First-principles data

[PET-OMAD-S (machine-learned potential)] Ga4N3P [Cm]: mean atomic volume = 13.4 Å³/atom
[DFT-PBEsol] PbMg3SSe3 [Pmm2]: mean atomic volume = 27.7 Å³/atom
[vdW-DF2] Mg5Y3 [I4/mmm]: mean atomic volume = 26.4 Å³/atom
[DFT-PBEsol] Li3Nb3Fe2OsSn3 [Imm2]: mean atomic volume = 14.6 Å³/atom